Simulation summary

Within MACE-MPA-0 (machine-learned potential), Mg1 Sr5 (space group R32) is found to have a heat of formation of 0.06 eV atom⁻¹.
Within DFT (r2SCAN), Ag2 Ba1 F8 (space group I422) is found to have an average volume per atom of 17.6 Å3/atom.
Within vdW-DF3-opt2, Mg2 S2 Te3 Zn3 (space group R3m) (remark: doubtful: it includes the strain energy of another functional's geometry) is found to have a heat of formation of -0.76 eV atom⁻¹.
Within PET-MAD-S 1.6 (machine-learned potential), Al8 Ge1 (space group I4/mmm) (remark: without LO-TO splitting) is found to have a maximum zone-center phonon frequency (no LO-TO splitting) of 285 cm⁻¹.
Within GW (G0W0@PBE), ordered Ge₀.₂₅Si₀.₇₅ (space group P4̄m2) (under 6 GPa) is found to have a calculated band gap of 0.69 eV.
Ca1 Ge2 K2 S4 (space group C2/m) was studied in AM05, where its average volume per atom equals 24.8 Å3/atom.
Within DFT-PBEsol, Al1 Ga1 In4 N1 P5 (space group Cm) is found to have a highest Γ-point phonon frequency of the simulation cell of 478.3 cm⁻¹.
Within HISS, Hg3ZnTe4 (space group Pm) is found to have an electron band mass of 0.05 mₑ.
Cu3Au-type VPt₃ was studied in DFT (r2SCAN), where its lowest zone-center optical phonon frequency (negative if imaginary) equals 114.4 cm⁻¹.
Within hybrid DFT (HSE06), Ca4 Pd1 Zn1 (space group P4/mmm) is found to have a calculated band gap of 0.00 eV.
Cu1 Ga1 Ni2 (space group P4/mmm) was studied in DFT (r2SCAN) (remark: without LO-TO splitting), where its maximum zone-center phonon frequency (no LO-TO splitting) equals 277 cm⁻¹.
Cu3Ag (space group I4/mmm) was studied in DFT-PBEsol, where its N(E) within ~0.2 eV of EF equals 0.290 states/eV per atom, its ⟨vF⟩ equals 10.93 10⁵ m/s, its Drude plasma energy ħω_p averaged over directions equals 8.801 eV, its ħω_p,ab equals 8.694 eV, its directionally averaged resistivity–mean free path product equals 7.291 10⁻¹⁶ Ω m² and its basal-plane resistivity scaling figure of merit (ρ0λ) equals 7.398 10⁻¹⁶ Ω m².
Within hybrid DFT (HSE06), Au1 Cu1 Zr2 (space group Cmmm) is found to have an average volume per atom of 18.6 Å3/atom.
Ag1 Al1 Mn1 Te3 (space group Cm) was studied in PBEsol+SOC (remark: not the ground state; doubtful: the gap is so narrow that the bands may be inverted), where its electron band mass equals 0.82 mₑ.
Al1 Ba2 Cl1 O3 (space group P4/nmm) was studied in MACE-MPA-0 (machine-learned potential), where its heat of formation equals -2.83 eV atom⁻¹.
Na7 O6 Ta1 (space group R3) was studied in r2SCAN+D3(BJ), where its electron band mass equals 0.46 mₑ.